## alpha-Ge3N4, +3% isotropic strain within the (11-20) plane
CHGNet 0.3.0 (machine-learned potential) results
ΔE vs. the undeformed cell: 12.85 meV atom⁻¹
⟨σ∥⟩ (tension positive): 5.404 GPa

## ferroelectric LiTaO3 (space group R3c, rhombohedral), ε_[11-20] = -1%, uniaxial
DFT (PBEsol) results
ΔE vs. the undeformed cell: 0.792 meV atom⁻¹
uniaxial normal stress (compression negative): -2.031 GPa